First-principles data

amorphous InGaZnO₄ generated with a cooling rate of 270 K/ps, Ga atom (with a share of the trapped electrons; neighbours O at 1.87, 1.91 and 1.91 Å; nearest metal In at 2.88 Å; 1.59 Å from the defect) at an O vacancy (charge 0; the missing O was bonded to 2 In, 1 Ga and 1 Zn; nearest metals Ga at 1.6 Å, In at 1.9 Å, Zn at 2.0 Å, In at 2.3 Å and In at 3.6 Å); r²SCAN ΔSCF (remark: not checked against measurements; a learned potential made the glass); Ga 2p core-level binding energy shift relative to the Ga average in the defect-free film -0.58 eV